Computed values

Formula	Space group	Case	Functional	Result
Co2PdPt5	I4/mmm	+2.4% uniaxial strain along [001]	MACE-MPA-0 (machine-learned potential)	lowest optical-branch frequency at the BZ center (negative for an imaginary mode) 44.51 cm⁻¹
C54 RuAl2	-	biaxially strained by -1% in the (100) plane	WC	calculated Eg^dir 1.238 eV